Computed values

crystal; symmetry; theory; hull distance [meV/atom]; cohesive energy of the solid [eV per atom]; crystallographic density D_x [g/cc]
beta-KSiH3; Pnma; r2SCAN; 40; 2.69; 1.46